Simulation summary

Q: What does DFT (r2SCAN) give for a single N atom inserted into amorphous TaN (averaged over supercells, most stable site in each) (remark: a most stable site has a host atom moved to another place, and a lower one may have been missed; a learned potential made the glass)?
A: The distance from N to the nearest host atom is 2.09 Å and the coordination number of N is 5.3.